According to optB88-vdW//r2SCAN+rVV10, the reaction [C4H7O]* + Mo(CO)6 → [C4H7O]Mo(CO)5* + CO at a full inhibitor layer of butanal (bound by butanal → C4H7O* + ½ H2; 5.6 per nm²) on bare TiN(100) (1.78 nm² cell) (remark: not checked against measurements; an unconfirmed saddle) has a transition-state energy (relative to the separated reactants) of 1.98 eV and an activation barrier (from the adsorbed state) of 2.72 eV.
According to r2SCAN+rVV10, the reaction Ru(tmm)(CO)3 → Ru(tmm)(CO)2* + CO* (Ru(tmm)(CO)3 = tricarbonyl(trimethylenemethane)ruthenium) at a full inhibitor layer of butylsilane (bound by SiH3(nBu) → SiC4H10* + H2; 6.3 per nm²) on Ru(0001) (clean surface) (1.57 nm² periodic slab model) (remark: not checked against measurements; from a constrained structure, not a true saddle; other bonds change too; the inhibitors move aside, over an unknown barrier; the reference layer relaxed to a lower form) has a transition-state energy (relative to the separated reactants) of 6.54 eV, an activation barrier (from the adsorbed state) of 6.93 eV and a shift of the transition-state energy by the inhibitor (inhibited less uninhibited surface, each at its best site) of 10.48 eV.
At the rev-vdW-DF2//r2SCAN+rVV10 level, the reaction O-H* + HfCpCl3 → O-Hf(C5H5)Cl2* + HCl (HfCpCl3 = trichloro(cyclopentadienyl)hafnium) at a full inhibitor layer of acetylacetone (enol) (bound by Hacac + OH* → C5H7O2* + H2O; 3.3 per nm²), less one molecule per cell, on a-HfO₂ with a surface OH coverage of 6.7 per nm² (1.19 nm² periodic slab model) (remark: not checked against measurements; from a constrained structure, not a true saddle; one patch of a glass that a learned potential made; the inhibitors move aside, over an unknown barrier; the true top may be higher) shows a transition-state energy (relative to the separated reactants) of 0.64 eV, an activation barrier (from the adsorbed state) of 1.08 eV and a shift of the transition-state energy by the inhibitor (inhibited less uninhibited surface, each at its best site) of 1.60 eV.
At the optB88-vdW//r2SCAN+rVV10 level, the reaction [C4H10Si]H* + Hf(NMe2)4 → [C4H10Si]Hf(NMe2)3* + HNMe2 (Hf(NMe2)4 = tetrakis(dimethylamido)hafnium) at a full inhibitor layer of butylsilane (bound by SiH3(nBu) → SiC4H11* + ½ H2; 4.7 per nm²) on W(110) (clean surface) (1.48 nm² periodic slab model) (remark: not checked against measurements; from a constrained structure, not a true saddle) shows a transition-state energy (relative to the separated reactants) of 4.27 eV and an activation barrier (from the adsorbed state) of 5.12 eV.
According to r2SCAN+rVV10, the reaction [C8H17O3P]H* + MoO2Cl2 → [C8H17O3P]MoO2Cl* + HCl at a full inhibitor layer of octylphosphonic acid (bound by OctPO3H2 → OctPO3H2*; 4.5 per nm²) on amorphous Al2O3 with 7.2 OH per nm² (1.11 nm² cell) (remark: not checked against measurements; from a constrained structure, not a true saddle; one patch of a glass that a learned potential made; the constraint may raise the top; the products lie above the transition state; the reference layer relaxed to a lower form; the slab has a lower form) has a transition-state energy (relative to the separated reactants) of 0.70 eV.
At the r2SCAN+rVV10 level, the reaction [C5H4N]* + HfCp2Me2 → Me* + [C5H4N]Hf(C5H5)2Me* (HfCp2Me2 = bis(cyclopentadienyl)dimethylhafnium) at a full inhibitor layer of pyridine (bound by pyridine → C5H4N* + ½ H2; 4.7 per nm²), less one molecule per cell, on Cu(111) (clean surface) (1.48 nm² periodic slab model) (remark: not checked against measurements; an unconfirmed saddle) shows a transition-state energy (relative to the separated reactants) of 1.86 eV and an activation barrier (from the adsorbed state) of 2.59 eV.
According to rev-vdW-DF2//r2SCAN+rVV10, the reaction MoO2Cl2 → MoOCl2* + O* at a full inhibitor layer of 1-octanethiol (bound by OctSH → C8H17S* + ½ H2; 5.9 per nm²), less one molecule per cell, on Mo(110) (clean surface) (1.54 nm² periodic slab model) (remark: not checked against measurements; its electronic state is in doubt; the inhibitors move aside, over an unknown barrier; the reference layer relaxed to a lower form; the top may be a constrained point on the way into the layer) has a transition-state energy (relative to the separated reactants) of 0.07 eV and a shift of the transition-state energy by the inhibitor (inhibited less uninhibited surface, each at its best site) of 4.72 eV.
According to rev-vdW-DF2//r2SCAN+rVV10, the reaction O-H* + MoCl5 → O-MoCl4* + HCl at a full inhibitor layer of (dimethylamino)dimethyl(octyl)silane (bound by SiMe2(nOct)(NMe2) + H* → SiC10H23* + C2H7N; 2.8 per nm²) on a-SiO₂ with a surface OH coverage of 4.1 per nm² (1.45 nm² periodic slab model) (remark: not checked against measurements; a higher saddle may lie on the way; an unconfirmed saddle; one patch of a glass that a learned potential made; the slab has a lower form) has a transition-state energy (relative to the separated reactants) of 2.82 eV, an activation barrier (from the adsorbed state) of 3.62 eV and a shift of the transition-state energy by the inhibitor (inhibited less uninhibited surface, each at its best site) of 3.13 eV.
According to r2SCAN+rVV10, the reaction [C2H5O]* + MoCl5 → Cl* + [C2H5O]MoCl4 at a full inhibitor layer of ethanol (bound by EtOH + OH* → C2H5O* + H2O; 3.4 per nm²) on native oxide of tungsten, modeled as amorphous WO₃ with 4.1 OH per nm² (1.46 nm² periodic slab model) (remark: not checked against measurements; a higher saddle may lie on the way; an unconfirmed saddle; one patch of a glass that a learned potential made) has a transition-state energy (relative to the separated reactants) of 0.84 eV and an activation barrier (from the adsorbed state) of 1.93 eV.
According to r2SCAN+rVV10, the reaction Ru(tmm)(CO)3 → Ru(tmm)(CO)2* + CO (Ru(tmm)(CO)3 = tricarbonyl(trimethylenemethane)ruthenium) at a full inhibitor layer of pinacolborane (bound by HBpin + H* → BC6H12O2* + H2; 1.7 per nm²) on amorphous Si₃N₄ with 4.3 NH₂ and 4.3 NH per 100 Å² of surface (1.16 nm² periodic slab model) (remark: not checked against measurements; from a constrained structure, not a true saddle; its edge-sharing tetrahedra may be unusually reactive; one patch of a glass that a learned potential made; the constraint may raise the top; the slab has a lower form) has a transition-state energy (relative to the separated reactants) of 2.48 eV, an activation barrier (from the adsorbed state) of 3.04 eV and a shift of the transition-state energy by the inhibitor (inhibited less uninhibited surface, each at its best site) of 1.56 eV.